Simulation summary

## ScFeSi (space group P4/nmm)
HSE06 results
remark: doubtful: it includes the strain energy of another functional's geometry
formation enthalpy: -0.32 eV/atom

## MgCd$_2$Te$_3$ (space group Cc)
r2SCAN results
formation enthalpy: -0.73 eV/atom

## In$_3$GaP$_2$Sb$_2$ (space group R3m)
vdW-DF2 results
remark: doubtful: it includes the strain energy of another functional's geometry
formation enthalpy: -0.10 eV/atom

## Ti$_7$VCN$_7$ (space group R3m)
PET-MAD-S 1.6 (machine-learned potential) results
formation enthalpy: -1.79 eV/atom

## La$_5$As$_4$Bi (space group I4/mmm)
r2SCAN results
formation enthalpy: -1.70 eV/atom

## ZrSn$_2$S$_6$ (space group P-31m)
LDA results
remark: doubtful: it includes the strain energy of another functional's geometry
formation enthalpy: -0.80 eV/atom

## TiMoCo$_6$Al$_4$ (space group I4/mmm)
PET-OMat-S (machine-learned potential) results
formation enthalpy: -0.45 eV/atom

## InAl$_3$P$_2$Sb$_2$ (space group Cmm2)
PBEsol+D3(BJ) results
remark: doubtful: it includes the strain energy of another functional's geometry
formation enthalpy: -0.16 eV/atom

## Ba2Sr8Mg (space group C2/m)
r2SCAN results
formation enthalpy: 0.03 eV/atom

## manganese(II) fluorosulfate (MnS$_2$O$_6$F$_2$) (space group P-3)
rVV10 results
formation enthalpy: -1.56 eV/atom

## Ba2CoVO6 (space group Fm-3m)
PBEsol results
remark: doubtful: the run may have ended in a false, metastable or unconverged electronic or spin state
formation enthalpy: -2.35 eV/atom

## SnGe3 (space group R-3)
MS-B86bl results
remark: doubtful: it includes the strain energy of another functional's geometry
formation enthalpy: 0.14 eV/atom

## ZnCdSn$_2$S$_2$Cl$_4$ (space group C2/m)
rev-vdW-DF2 results
formation enthalpy: -1.00 eV/atom

## Au$_3$In$_4$Sb$_2$ (space group Immm)
PET-OMAD-S (machine-learned potential) results
formation enthalpy: -0.15 eV/atom

## TaMo$_3$Se$_8$ (space group Pm)
HSE06+D3(BJ) results
formation enthalpy: -0.80 eV/atom

## La$_4$HF$_3$Cl$_8$ (space group Imm2)
SevenNet-0+D3(BJ) (machine-learned potential) results
formation enthalpy: -2.85 eV/atom